Calculated properties

compound & symmetry & case & theory & remark & VBM depth below vacuum [eV] \\
\hline
rhombohedral GeSb$_2$Te$_4$ & R3m, No. 160 & two-dimensional structure, 1 layer & rev-vdW-DF2 & doubtful & 4.76 \\
tetragonal HgNa$_2$O$_2$(110) surface & I4/mmm, No. 139 & 9.8 Å film & GGA-PBEsol & - & 4.86 \\